DFT results

PBE+D3(BJ) predicts that CdPbO2 [P21/m] has an average electron effective mass of 0.38 mₑ.
GLLB-SC gives a 2D sheet of WSSe (+4% uniaxial strain along the shortest lattice vector) an average electron effective mass of 0.28 mₑ.
vdW-DF-C09 gives monoclinic ordered MoSe0.25Te1.75 [Pm] ((001)-plane biaxial strain: -2.4%) (remark: doubtful) an average electron effective mass of 0.45 mₑ.
vdW-DF-C09 gives CdCaH2F2 [Cmmm] an average electron effective mass of 0.43 mₑ.
vdW-DF gives MgCd2Se3 [P21] (-1% uniaxial strain along [010]) an average electron effective mass of 0.13 mₑ.
optB88-vdW gives monoclinic Sr2HfSnO6 [C2/m] an average electron effective mass of 0.47 mₑ.
DFT (LDA) gives monoclinic ordered PbSe0.4Te0.6 [C2/m] ((001) in-plane biaxial strain of +1%, no out-of-plane cell relaxation) (remark: doubtful: the gap is so narrow that the bands may be inverted) an average electron effective mass of 0.11 mₑ.
LDA+U gives K2MgC2O6 [R-3m] an average electron effective mass of 1.08 mₑ.
WC gives rhombohedral Ba2SrTeO6 [R-3] an average electron effective mass of 0.48 mₑ.
DFT-PBEsol predicts that orthorhombic Cs2SnBr3I3 [Fmm2] (sheared by +4.5% between the [001] and [010] axes) (remark: doubtful: the gap is so narrow that the bands may be inverted) has an average electron effective mass of 0.23 mₑ.
DFT (LDA) gives a sheet of Sb2Te3 (+4% uniaxial strain in its plane, at right angles to a shortest lattice vector, other dimensions held) an average electron effective mass of 0.10 mₑ.
DFT (LDA) gives a 2D sheet of gallium selenide (GaSe) (+1% uniaxial strain along the shortest lattice vector) an average electron effective mass of 0.14 mₑ.
SCAN predicts that PbSi2N4 [P21/m] has an average electron effective mass of 0.40 mₑ.
DFT-PBEsol predicts that ZrTiO4 [Cmmm] (-1% biaxial strain in the (001) plane) (remark: doubtful) has an average electron effective mass of 0.93 mₑ.
PBE+D3(BJ) predicts that rhombohedral Sn3SSe5 [R3] ((0001)-plane biaxial strain: +1.5%) has an average electron effective mass of 0.27 mₑ.
DFT-PBE predicts that Na2AlBZrO6 [R3m] has an average electron effective mass of 0.49 mₑ.
vdW-DF predicts that monoclinic Rb2AgAsO4 [P21/m] has an average electron effective mass of 0.41 mₑ.
PBE+D3(BJ) predicts that WMoSe4 [P-6m2] (+1.6% biaxial strain in the (0001) plane, other dimensions held) has an average electron effective mass of 0.55 mₑ.
PBE+D3 gives trigonal ZnCd2Se2Te [P3m1] an average electron effective mass of 0.06 mₑ.
DFT-PBEsol predicts that wurtzite boron nitride ((11-20)-plane biaxial strain: +0.8%) has an average electron effective mass of 0.41 mₑ.
DFT-PBE gives Hf3SnO8 [Pmm2] (+2% uniaxial strain along [100]) an average electron effective mass of 0.44 mₑ.
DFT-PBE predicts that monoclinic SnGeSiN4 [Pm] ((001)-plane biaxial strain: -1%) has an average electron effective mass of 0.27 mₑ.
AM05 gives monoclinic Fe2GeS2Se [Pc] (-2.4% strain applied along the [001] axis) an average electron effective mass of 1.06 mₑ.
DFT-PBE gives trigonal Li2CuCl3 [P-3m1] an average electron effective mass of 0.43 mₑ.
TPSS predicts that tetragonal Mg2SnSiN4 [I-4] has an average electron effective mass of 0.25 mₑ.
RPBE gives monoclinic CuGaSSe [Cc] ((100)-plane biaxial strain: +2.4%) (remark: doubtful: the gap is so narrow that the bands may be inverted) an average electron effective mass of 0.09 mₑ.
GFN1-xTB (tight binding) predicts that trigonal WMoSSe3 [P3m1] (+2% [11-20] uniaxial strain, lateral dimensions fixed) has an average electron effective mass of 0.90 mₑ.
mBJ predicts that trigonal GaYO3 [P3m1] has an average electron effective mass of 0.42 mₑ.
WC gives a 2D sheet of MoSeTe (remark: doubtful) an average electron effective mass of 0.64 mₑ.
DFT-PBE predicts that BiAlO3 [R3m] has an average electron effective mass of 0.32 mₑ.
DFT-PBE predicts that cubic MgZnAl4O8 [F-43m] has an average electron effective mass of 0.36 mₑ.
DFT-PBEsol predicts that orthorhombic Zn6S3SeTe2 [Pmm2] has an average electron effective mass of 0.12 mₑ.